Task: estimate the GGA-PBEsol result for the band of the skeletal bend at C bonded to Ni, O and Ru (mixed with the skeletal bend at Ni bonded to three C and three Ru; the lower in wavenumber of 2 such; one mode per cell) at the reacting site after the step Ni(CO)4 → Ni(CO)3* + CO* on uncovered (0001) face of ruthenium (1.0 nm² surface cell) (remark: such values missed their lab check in r2SCAN+rVV10; the product may have lower forms).
Answer: harmonic vibrational wavenumber ν̃ 313 cm^-1

Task: estimate the RPBE result for a single Pt adatom at an A step (with a square microfacet) of Pd(111) (remark: the same calculation in r2SCAN+rVV10 missed its lab check on metal adatoms; the adatom is metastable, as it's lower once it enters or rearranges the surface; the slab's magnetism may be an artefact).
Answer: Ead at the lower side of the step edge (isolated-atom reference, negative = stable) -4.253 eV

Q: What does HSE06 ΔSCF on r2SCAN+rVV10 geometries give for a surface Ge atom (bonded to 3 Ge, and to Zr of the adsorbate; 0.2 Å above the adsorbate-free surface's top heavy atom) beside the adsorbed product of the step Ge-H* + Zr(NMe2)4 → Ge-Zr(NMe2)3* + HNMe2 on Ge(100)-(2×1):H with H–Ge–Ge–H dimers (adsorbed at an areal density of 0.78/nm²) (remark: its lab check passed, but had no case like this; a 3p hole stands in for the 3d one; the product may have lower forms)?
A: The BE(Ge 3d5/2) relative to E_vac of the surface prior to adsorption (single-line experimental calibration) is 33.37 eV and the ΔBE(Ge 3d5/2) vs. the substrate peak is -0.34 eV.

Task: estimate the ωB97M-V/C-PCM//B3LYP-D4 result for Ge–O bond cleavage in Ge(OH)3-OSiH3 (a cluster model of SiGe oxide) by aqueous OH⁻ (associative pathway, 6 additional explicit waters, etchant concentration 1 mol/L) (remark: this method missed its lab check; the change with temperature is unreliable).
Answer: log10(k_Eyring/s⁻¹) per bond at 80 °C with 1 mol/L etchant 7.7

Task: estimate the ωB97X-D3(BJ) result for the gas-phase reaction MoH2Cp2 + cyclo[NHSiH2NHSiH2] → MoH(NHSiH2NHSiH3)Cp2 (second reactant: a molecular model of a silazane ring of two Si; surface modeled: silicon nitride) (remark: a structure keeps a stray imaginary mode).
Answer: ΔSr(T = 298 K, P = 1 bar) -152.4 J/(mol K) and zero-point vibrational energy contribution to the heat of reaction 5.8 kJ mol⁻¹

Q: What does r²SCAN give for iron monoaluminide (space group Pm-3m, #221) (tensile axis ∥ [100], all other σij = 0) (remark: a lower, probably false magnetic state was set aside; run without spin, though a magnetic state lies lower at the highest stress; past the first instability in r2SCAN)?
A: The transverse strain ε_[010] under an applied tensile strain of 7.5% is -2.3 %, the transverse strain ε_[010] under an applied tensile strain of 10% is -3.0 %, the transverse strain ε_[010] under an applied tensile strain of 12.5% is -3.6 %, the transverse strain ε_[010] under an applied tensile strain of 15% is -4.2 %, the transverse strain ε_[010] under an applied tensile strain of 17.5% is -4.8 % and the transverse strain ε_[010] under an applied tensile strain of 20% is -5.7 %.

Q: What does HSE06 give for the N-Mg pair (N_O–Mg_Al) in sapphire (aluminum(III) oxide) (charge +3, spin 1/2, about C1 symmetry, nucleus: O with 1 N at 1.34 Å and 2 Al at 1.90 to 2.10 Å, 1.34 Å from the atom with the most spin)?
A: The Np↑ − Np↓ in the atom's PAW sphere is 0.123 electrons.

Task: estimate the rev-vdW-DF2 result for atomic hydrogen on the Si-terminated (011) surface of MnP-type RhSi (lattice axes b < a < c), precovered with 17.7 F atoms per nm² (supercell area of 1.58 nm²) (remark: the surface itself rearranges; the layer rearranges into a lower form than its reference; an adsorbed state may be short-lived; the layer has a lower arrangement that the search missed; may include a further rebuilding of the surface).
Answer: net QTAIM charge on the adsorbate 0.01 e, change in surface work function after adsorption -0.01 eV and highest harmonic wavenumber of the adsorbate 2012 cm^-1

Task: estimate the binary-encounter-Bethe (BEB) theory on G0W0 levels//ωB97X-D3(BJ) result for gaseous FeI(CO)2 (name: dicarbonyliodoiron) (remark: not checked against measurements).
Answer: Maxwellian electron-impact ionization rate coefficient at Te = 2 eV 8.9e-16 m³/s, Maxwellian electron-impact ionization rate coefficient at Te = 3 eV 5.4e-15 m³/s, Maxwellian electron-impact ionization rate coefficient at Te = 5 eV 2.7e-14 m³/s and Maxwellian electron-impact ionization rate coefficient at Te = 10 eV 1.2e-13 m³/s

Task: estimate the r2SCAN+rVV10//rev-vdW-DF2 result for the elementary step RhCl3* → RhCl2* + Cl* on Si-covered Rh(111) with 9.9 preadsorbed Si atoms per nm² (supercell area of 1.01 nm²) (remark: the same calculation in rev-vdW-DF2 missed its lab check on clean surfaces' barriers; a bond is so stretched that an adsorbate may be little more than its pieces; it may split as it lands; the slab's lower magnetic state isn't used).
Answer: Ea from the adsorbed reactant 0.28 eV

Task: estimate the r2SCAN+rVV10 result for the etch step (*O)2GeF2 + HF(g) + H2O(g) → (*O)GeF3 + *OH + H2O(g) (HF breaking the Ge-O back bond, with H2O as the proton's relay; once the site has reacted with 1 HF; Ge in place of the reacting Si atom) on SiO2(101) surface in the α-cristobalite phase with a silanol number of 4.9 OH/nm² (single silanols) (cell area 1.63 nm²) (remark: not checked against measurements; other bonds change too).
Answer: overall reaction energy at the best site identified (reactants and products both separated) -0.38 eV

Q: What does optB86b-vdW on r2SCAN geometries give for vacancy-mediated Be diffusion in Ni2Al3 (space group P-3m1, #164) (substitutional on the Ni site, paired with V_Ni) (remark: not checked against measurements; the whole cell distorts, so it may depend on the cell's size; an upper bound; activation energies built on it missed their lab check)?
A: The barrier to migration parallel to the (001) plane is 2.42 eV, the upper-bound activation energy for migration in three dimensions is 2.58 eV and the energy of the highest solute–vacancy exchange transition state above the lowest-energy solute–vacancy pair is 2.08 eV.

Task: estimate the DD-PBE0 result for F_i in a-Ga-Zn-O (Ga:Zn = 1:5) (site where it relaxes to a fluoride ion in the -1 charge state, d(F–Ga) = 2.00 Å, d(F–Zn) = 2.04, 2.30 Å, EF = EC, μ_F = ½E(F2)) (remark: a learned potential made the glass; not checked against measurements; one site in one model).
Answer: E_f (q = -1) -4.18 eV

Task: estimate the G0W0@r2SCAN + r2SCAN relaxation energies result for As substituting for O (As_O) in dizinc stannate (space group P4_122, #91) (occupying Wyckoff position 8d, a site with 3 Zn and 1 Sn contacts averaging 2.04 Å) (remark: a lower state may be missing; the host's gap may be too narrow; a doubtful quasiparticle; not converged with the cell's size; not checked against measurements).
Answer: acceptor level (0/1-) above Ev 3.33 eV

Task: estimate the BEEF-vdW on rev-vdW-DF2 geometries result for an ordered monolayer of the amine C18H39N (R-NH2 → RNH2*, R = octadecyl) on bare Ta(110) (4.35 molecules per nm², 1 per cell) (remark: this kind of calculation missed its lab check; such changes were mostly too negative).
Answer: Φ_coated − Φ_uncoated -2.77 eV

Task: estimate the GGA-PBEsol result for wurtzite AlN with Ca on 16.7% of the cation sites and Zr on 16.7% of the cation sites ((0001) film at +1% biaxial strain, one quasi-random Al32Ca8Zr8N48 cell, uniform polarization reversal through the layered hexagonal structure) (remark: the same calculation in r2SCAN+rVV10 missed its lab check; real films switch at far lower fields).
Answer: intrinsic Ec from the steepest slope of the path (forward) 20.5 MV/cm and theoretical intrinsic coercivity from the steepest slope of the polarization-reversal path, backward 20.7 MV/cm